zinc-blende CdTe (space group F-43m), substitutional tungsten impurity at the cadmium site (WCd)
functional: r²SCAN+rVV10 with HSE06 band edges
zero phonon line (electron capture at charge +2): 0.81 eV
relaxation energy (electron capture at charge +2): 0.22 eV
mean phonon energy (electron capture at charge +2): 13 meV
lower bound on the Huang Rhys factor (electron capture at charge +2): 16.7
classical barrier to nonradiative capture (electron capture at charge +2): 0.40 eV
emission peak if radiative (electron capture at charge +2): 0.59 eV

CrLiP2S6 (space group C2/c)
functional: r²SCAN+rVV10
volume: 20.4 Å³ per atom

wurtzite AlN (space group P63mc), silicon–sulfur complex (SiAl–SN)
functional: HSE06
binding energy (positive if they attract) (S_N(+1) + Si_Al(+1) → S_N–Si_Al(+2)): -0.68 eV
binding energy (positive if they attract) (S_N(0) + Si_Al(+1) → S_N–Si_Al(+1)): 0.43 eV
binding energy (positive if they attract) (S_N(0) + Si_Al(+1) + e⁻ → S_N–Si_Al(0)): 1.72 eV

YOF, migration of the nitrogen interstitial, rhombohedral, q=-3
functional: HSE06
remark: In r2SCAN a form with the displaced host atom further from the guest, or the host further rearranged, lies up to 0.5 eV below the lowest compact form; In r2SCAN the search met a form with two or more host atoms on other elements' sites, 1.3 eV under the path's top; this method missed its lab check
migration barrier (within the (0 0 1) plane): 2.34 eV

Ca2HfZrO6 (space group P21/c), Al on Zr's site
functional: r²SCAN with HSE06 band edges
unpaired electrons (charge +2): 1
unpaired electrons (charge +1): 0.00
unpaired electrons (charge 0): 1
unpaired electrons (charge -1): 0.00

tetradymite-type Sb2Te2Se (01-18) surface (space group R-3m), top layer Te, then Sb, from the bulk band edges
functional: HSE06
ionization energy: 4.64 eV

HfO2 (space group Pca21), vacancy–magnesium complex (VO–MgHf)
functional: PBE0
transition level above valence band (0/-1): 4.88 eV
transition level above valence band (-1/-2): 5.00 eV
transition level above valence band (-2/-4): 6.09 eV

C12H16CaK2N12O16 (22-1) surface (space group C2/m), top layer HO (out of HON), then H (out of C2H2ON), CN (out of CHN), HO2, a half-occupied layer of K2C2, HON, H (out of CHN), C2HON (out of C2H2ON), N (out of HON) and CHON, from the bulk band edges
functional: r²SCAN+rVV10
electron affinity: 1.63 eV

SnBeAg2Se4 (001) surface (space group I-42m), top layer a half-occupied layer of Ag, then 2 Se, from the bulk band edges
functional: r²SCAN+rVV10
electron affinity: 4.61 eV

ScCuSrSe2S (space group Cmcm), strontium-site vacancy (VSr)
functional: r²SCAN with HSE06 band edges
remark: further charges may be stable
unpaired electrons (charge -1): 1
unpaired electrons (charge -2): 0.00

CuLa3SiS7 (space group P63), sulfur-site vacancy (VS), Wyckoff 6c, x = 0.12, y = 0.59, z = 0.28, in the chemical potential limit that most favors the defect
functional: r²SCAN with HSE06 band edges
remark: further charges may be stable
formation energy with Fermi level in mid gap: 1.46 eV

RhYLa2O6 (space group P21/c), antisite yttrium on the lanthanum sublattice (YLa), under the most favorable growth conditions for the defect
functional: r²SCAN with HSE06 band edges
formation energy with Fermi level in mid gap: 0.63 eV

C3H9Cl3MnN2O2 (100) surface (space group Pca21), top layer H, then H, from the bulk band edges
functional: HSE06
electron affinity: 1.11 eV

2H-MoS2, tantalum–selenium complex (TaMo–SeS)
functional: HSE06
remark: shallow levels aren't counted
only stable charge: -1 e

ordered Hg0.5Cd0.5S (space group Pmn21), native cadmium interstitial (Cd_i), under the most favorable growth conditions for the defect
functional: r²SCAN+rVV10 with HSE06 band edges
remark: further charges may be stable
formation energy with Fermi level in mid gap: 1.04 eV

hexagonal La2O3 (space group P-3m1), Y on La's site next to a vacancy of O
functional: r²SCAN
lowest energy found relative to the nearest pair (charge +2, 3.68 Å apart): 0.27 eV
lowest energy found relative to the nearest pair (charge +2, 4.59 Å apart): 0.42 eV
lowest energy found relative to the nearest pair (charge +2, 4.64 Å apart): 0.39 eV
lowest energy found relative to the nearest pair (charge +2, 5.39 Å apart): 0.30 eV

Na2CaP2S6·8H2O (space group C2/c), substitutional fluorine impurity at the oxygen site (FO), 8f (0.01, 0.04, 0.65)
functional: r²SCAN+rVV10 with HSE06 band edges
transition level above valence band (+1/-1): 2.12 eV
transition level below conduction band (+1/-1): 2.35 eV

scheelite-type VYO4, substitutional nitrogen impurity at the oxygen site (N_O), under the most favorable growth conditions for the defect
functional: r²SCAN with HSE06 band edges
remark: further charges may be stable
formation energy with Fermi level at valence band top (charge +3): -1.57 eV
formation energy with Fermi level at valence band top (charge +2): -0.43 eV
formation energy with Fermi level at valence band top (charge +1): 1.14 eV
formation energy with Fermi level at valence band top (charge 0): 2.89 eV
formation energy with Fermi level at valence band top (charge -1): 5.02 eV

AlYSr2Te5 (space group Cmc21), substitutional magnesium impurity at the yttrium site (MgY)
functional: HSE06
remark: further charges may be stable
transition level above valence band (+1/-1): 0.17 eV
transition level below conduction band (+1/-1): 1.59 eV

GaAgGeS4 (space group I-4), antisite germanium on the gallium sublattice (GeGa), under the most favorable growth conditions for the defect
functional: r²SCAN with HSE06 band edges
formation energy with Fermi level at valence band top (charge +1): -1.20 eV
formation energy with Fermi level at valence band top (charge 0): 0.96 eV
formation energy with Fermi level at valence band top (charge -1): 3.18 eV

Cs6GaSb3 (space group P21/m), (001) surface, ending in Cs over Cs and Sb
functional: r²SCAN+rVV10
surface energy: 0.34 J/m²

UCaBa2O6 (space group C2/m), substitutional vanadium impurity at the uranium site
functional: r²SCAN with HSE06 band edges
emission width at 300 K (electron capture at charge 0): 0.62 eV

AlPd2Ti2Sb (space group I-42d), substitutional oxygen impurity at the antimony site (OSb)
functional: r²SCAN with HSE06 band edges
remark: further charges may be stable
unpaired electrons (charge 0): 1
unpaired electrons (charge -1): 0.00
unpaired electrons (charge -2): 1

Cu3VTe3Se (space group R3m), (11-20) surface, ending in half a plane of Cu2Te2 over CuVTeSe
functional: r²SCAN
surface energy: 0.56 J/m²

Zn3Ta3N (space group Fd-3m), neutral nitrogen-site vacancy (VN), nitrogen chemical potential at its upper limit
functional: r²SCAN
unrelaxed formation energy: 3.33 eV
change of net moment: 0.0 μB

β-VAgO3 (space group Cm), native vanadium interstitial, chemical potentials set by the host's decomposition products
functional: r²SCAN with HSE06 band edges
formation energy with Fermi level at valence band top (charge -1): 7.84 eV

Te2SeO7 (space group Pmn21)
functional: r²SCAN+rVV10
exfoliation energy: 42.4 meV/Å²
exfoliation energy: 87 meV/atom
exfoliation energy without relaxing the layer: 57.1 meV/Å²

α-quartz SiO2, lithium–carbon complex (Li_i–C_O)
functional: HSE06
remark: the host may rearrange around C_O–Li_i(+3); C_O–Li_i(+3) may not be converged; shallow levels aren't counted
highest stable charge: 3 e

orpiment (As2S3) (space group P21/c), S on As's site, site 4e at 0.1 0.31 0.23, in the growth that favours it most
functional: r²SCAN+rVV10 with HSE06 band edges
remark: further charges may be stable
formation energy with Fermi level in mid gap: 1.19 eV

ZnSiAsP (space group Cc), substitutional niobium impurity at the silicon site (NbSi), under the most favorable growth conditions for the defect
functional: r²SCAN with HSE06 band edges
formation energy with Fermi level in mid gap: 2.29 eV

Cu2Sr4O7 (space group P21/c), oxygen-site vacancy (VO), atomic position 4e: 0.0, 0.51, 0.77
functional: r²SCAN with HSE06 band edges
remark: further charges may be stable
zero phonon line (hole capture at charge 0): 1.28 eV
relaxation energy (hole capture at charge 0): 0.29 eV
mean phonon energy (hole capture at charge 0): 45 meV
lower bound on the Huang Rhys factor (hole capture at charge 0): 6.4
classical barrier to nonradiative capture (hole capture at charge 0): 0.84 eV
emission peak if radiative (hole capture at charge 0): 0.99 eV

BaMg3C4O12 (space group R32), magnesium-site vacancy (VMg)
functional: r²SCAN with HSE06 band edges
remark: further charges may be stable
transition level above valence band (-1/-2): 2.51 eV
transition level below conduction band (-1/-2): 4.30 eV